Simulation summary

| Crystal | System | Functional | Remark | Quadrupole coupling C_Q of ⁶⁷Zn [MHz] | Field-gradient asymmetry η |
|---|---|---|---|---|---|
| amorphous GaZnO_x (Ga/Zn = 1/5) | Zn atom (neighbours O at 1.83, 1.88 and 1.90 Å; nearest metal Zn at 2.90 Å; 2.32 Å from the defect) at an O vacancy (charge +2; the missing O was bonded to 4 Zn; nearest metals Zn at 1.9 Å, Zn at 2.0 Å, Zn at 2.3 Å, Zn at 2.4 Å and Ga at 2.9 Å) | HSE06 on r2SCAN geometries | such values missed their lab check; a learned potential made the glass | 60.7 | 0.35 |
| amorphous Ga-Zn oxide (Ga:Zn = 1:2) | Zn atom (bonded to 4 O; 2.10 Å from the defect) at an O vacancy holding one H (charge +1; as H on metal; the missing O was bonded to 1 Ga and 2 Zn; nearest metals Ga at 1.7 Å, Zn at 2.0 Å, Zn at 2.1 Å, Ga at 3.0 Å and Zn at 3.4 Å) | r2SCAN meta-GGA | such values missed their lab check; a learned potential made the glass | 29.1 | 0.52 |